crystal  space group  functional  result  experimental value
strontium thioaluminate  P4/nbm  DFT-r2SCAN  density 2.71 g/cm³; energy above competing phases 15 meV/atom; cohesive energy 4.66 eV/atom  -
Na2SrMgV2O8  P-3m1  DFT-r2SCAN  density 3.56 g/cm³; energy above competing phases -8 meV/atom; cohesive energy 5.46 eV/atom  -
LaPtCuSn2  P4/nmm  DFT-r2SCAN  density 9.51 g/cm³; cohesive energy 4.68 eV/atom; states at Fermi level 0.43 per eV per atom  -
YCuOS  R-3m  DFT-r2SCAN  density 5.41 g/cm³; energy above competing phases 21 meV/atom; cohesive energy 5.71 eV/atom  -
KMgP  P4/nmm  r²SCAN+rVV10  density 2.13 g/cm³; energy above competing phases -172 meV/atom; cohesive energy 2.91 eV/atom  -
TlHfSe2  P3m1  r²SCAN+rVV10  density 8.31 g/cm³; energy above competing phases 41 meV/atom; cohesive energy 4.73 eV/atom; states at Fermi level 0.49 per eV per atom  -
Pt4AgGe  P-1  r²SCAN+rVV10  density 17.26 g/cm³; energy above competing phases 23 meV/atom; cohesive energy 5.50 eV/atom; states at Fermi level 0.45 per eV per atom  -
NbOCl2F  P-1  r²SCAN+rVV10  density 3.08 g/cm³; energy above competing phases -2 meV/atom; cohesive energy 5.04 eV/atom  -
cadmium orthogermanate  Cmcm  r²SCAN+rVV10  density 6.50 g/cm³; cohesive energy 4.17 eV/atom  Cd2GeO4 (olivine, Pnma): density 6.4 g/cm³ (direct density measurement)
BaS2  C2/c  r²SCAN+rVV10  density 3.82 g/cm³; cohesive energy 4.48 eV/atom  density 3.84 g/cm³ (YbS2 type, single crystal, X-ray density, X-ray diffraction)
NaBa3SbO6  R-3c  DFT-r2SCAN  density 5.94 g/cm³; energy above competing phases -104 meV/atom; cohesive energy 4.96 eV/atom  -
RuCO3  R-3c  DFT-r2SCAN  density 5.74 g/cm³; energy above competing phases 161 meV/atom; cohesive energy 5.50 eV/atom  -